Simulation summary

Compound & Symmetry & Case & expt. & Functional & Remark & ΔE$_{f}$ [eV per atom] \\
\hline
Pt4O4SeS3 & P3m1 & - & - & vdW-DF-cx & - & -0.51 \\
ordered Al$_{0.5}$Ga$_{1.5}$P$_{0.5}$Sb$_{0.5}$Bi & Cm, monoclinic & - & - & PET-MAD-S 1.6 (machine-learned potential) & - & -0.15 \\
Cl2 H4 Mn1 O2 & C2/m, monoclinic & - & formation enthalpy = -261 kcal/mol (298 K) & DFT-PBE & - & -1.05 \\
C1 Si2 & Cm, monoclinic & - & - & DFT-PBE & doubtful: it includes the strain energy of another functional's geometry & 0.25 \\
D0a TaNi$_{3}$ & - & - & - & DFT-PBE & - & -0.36 \\
Nb1 O4 W1 & Cmmm, orthorhombic & - & - & DFT-PBE & - & -2.19 \\
Al3Ga3P2As3Sb & Cm & - & - & SCAN & doubtful: it includes the strain energy of another functional's geometry & -0.44 \\
Rb1 Te1 Tl1 & Pnma, orthorhombic & - & - & r²SCAN+D3(BJ) & doubtful: it includes the strain energy of another functional's geometry & -0.80 \\
YSc2AlN4 & I-4m2 & - & - & RPBE & doubtful: it includes the strain energy of another functional's geometry & -1.52 \\
Cd4Zn4SeTe7 & Pm & - & - & PET-OMat-S+D3(BJ) (machine-learned potential) & - & -0.38 \\
Co8 Fe1 S5 Se3 & I4mm, tetragonal & - & - & DFT-PBE & doubtful: it includes the strain energy of another functional's geometry & -0.34 \\
TaNb3N4 & C2 & - & - & DFT-PBEsol & - & -1.35 \\
Ge6SnSi & Pm & - & - & DFT-PBEsol & - & 0.05 \\
ordered ZnS$_{0.5}$Se$_{0.5}$ & P6$_{3}$mc, hexagonal & - & - & DFT-PBE & - & -0.75 \\
Nb1 S2 Se2 W1 & Cm, monoclinic & sheet, layer number N = 1 & - & optB88-vdW & - & -0.82 \\
Pt3 Ru1 & Pm$\bar{3}$m, cubic & - & - & DFT-PBEsol & - & 0.06 \\
S2 Se4 Sn3 & C2/m, monoclinic & sheet, layer number N = 1 & - & DFT-r2SCAN & doubtful: it includes the strain energy of another functional's geometry & -0.43 \\
H1 Si3 & P$\bar{3}$m1, trigonal & sheet, layer number N = 1 & - & DFT-PBEsol & doubtful: it includes the strain energy of another functional's geometry & 0.04 \\
Ge1 O12 Si4 Sn1 & C222, orthorhombic & - & - & MACE-MPA-0 (machine-learned potential) & - & -2.50 \\
GeSi2N4 & Pm & - & - & PET-OMAD-S (machine-learned potential) & - & -0.88 \\
Mo1 Ni1 & P4/mmm, tetragonal & - & - & DFT-PBE & doubtful: it includes the strain energy of another functional's geometry & 0.03 \\
Ge2 Si1 Te2 Zn1 & R3m, rhombohedral & - & - & PBE+D3(BJ) & - & 0.05 \\
O4 Ti1 V1 & Pc, monoclinic & - & - & DFT-PBE & doubtful: it includes the strain energy of another functional's geometry & -2.68 \\
ordered AlP$_{0.25}$As$_{0.5}$Sb$_{0.25}$ & R3m, rhombohedral & - & - & MACE-MPA-0 (machine-learned potential) & - & -0.41 \\
Ag1 Cu1 O2 & C2/m, monoclinic & - & - & DFT (LDA) & doubtful: it includes the strain energy of another functional's geometry & -0.46 \\
Fe2 Pd1 Pt1 & Cmmm, orthorhombic & - & - & DFT-PBEsol & - & -0.13 \\
potassium hexachlorotellurate & Fm$\bar{3}$m, cubic & - & - & rSCAN & doubtful: it includes the strain energy of another functional's geometry & -1.42 \\
ordered BaSi$_{0.5}$Ge$_{1.5}$ & Imm2, orthorhombic & - & - & PET-MAD-S 1.6 (machine-learned potential) & - & -0.54 \\
C1 Hf1 N1 Ti1 & P4/mmm, tetragonal & - & - & DFT-PBE & doubtful: it includes the strain energy of another functional's geometry & -1.31 \\
As1 I1 Ir1 & P3m1, trigonal & sheet, layer number N = 1 & - & optB88-vdW & - & 0.06 \\
Ni1 W1 & P4/mmm, tetragonal & - & - & SevenNet-0 (machine-learned potential) & - & -0.03 \\
ordered NiGe$_{0.5}$Si$_{0.5}$ & P2$_{1}$/m, monoclinic & - & - & DFT-r2SCAN & doubtful: it includes the strain energy of another functional's geometry & -0.36 \\